1. ordered Ga0.75Al0.25N (space group P-4m2): r²SCAN compression modulus 200 GPa
2. N2SmTh (space group R-3m): r²SCAN shear elastic modulus 98 GPa, elastic modulus 246 GPa
3. BIr6Th2(311) surface (space group Fm-3m): r²SCAN surface energy γ 2.21 J/m^2
4. Ca3GeO (space group Pnma): r2SCAN+rVV10 net magnetic moment μ 0.00 μ_B/atom
5. O24Pb7PdZr8 (space group Cm): B3LYP (remark: the magnetic order is undecided) largest atomic magnetic moment 1.18 μ_B, magnetization 0.04 T, ferromagnetic stabilization energy relative to the lowest competing magnetic order 0.0 meV per magnetic atom
6. Mg3Pt (space group P63/mmc), neutral platinum-site vacancy: r²SCAN net magnetic moment of the vacancy supercell relative to the pristine supercell 0.00 μ_B
7. Lu2Ni9Sc(11-26) surface (space group R3m): r²SCAN surface energy γ 2.09 J/m^2
8. Bi11F36Pb(011) surface (space group C2): r²SCAN surface energy γ 0.52 J/m^2
9. Ag2Te3S (space group Cc): HSE06 net magnetic moment μ 0.00 μ_B/atom
10. AlH2Y2(103) surface (space group I4/mmm): r²SCAN vacuum work function 3.37 eV
11. Se4SnZr (space group P-3m1): r²SCAN ε_elec from r2SCAN 9.64
12. Mg3MoN4 (space group Pmn21): HSE06 calculated minimum vertical gap between the valence and conduction bands 4.41 eV, crystallographic density Dx 3.67 g/cm³, energy relative to the most stable decomposition products -42 meV/atom
13. Fe7V2 (space group P-3m1): r²SCAN ΔHf -0.11 eV atom⁻¹
14. Ba3Pb2(BO3)3Br (space group C2221): r2SCAN+U, at the ground state's structure predicted Ce³⁺ 5d level position below the host CBM 0.22 eV
15. K4CaI6 (space group R-3c): r2SCAN+rVV10 cell volume per atom 41.5 Å3/atom
16. Au7GaO32Sr20 (space group I-42m): r2SCANh net magnetic moment μ 0.00 μ_B/atom
17. Be7Cd24HgO32 (space group Cm): HSE06 cell volume per atom 13.6 Å3/atom
18. C2GaZr4 (space group Cmcm): r²SCAN cell volume per atom 16.5 Å3/atom
19. N2PTi4 (space group Cmcm): r²SCAN shear elastic modulus 111 GPa, elastic modulus 284 GPa
20. AlK2LiP2 (space group Ibam): r2SCAN+rVV10 crystallographic density Dx 2.13 g/cm³, energy relative to the most stable decomposition products -81 meV/atom, cohesive energy per atom 3.19 eV atom⁻¹
21. ZrMo2O8 (zirconium molybdate) (space group C2/m): rev-vdW-DF2 ΔHf -2.47 eV atom⁻¹
22. AuBiPd2(100) surface (space group P4/mmm): r2SCAN+rVV10 surface energy γ 1.01 J/m^2
23. CaMg7In8Se16S4 (space group P3m1): HSE06+D3 net magnetic moment μ 0.00 μ_B/atom
24. CaLaPd4Si4 (space group P4/mmm), (103) surface: r²SCAN vacuum work function 3.74 eV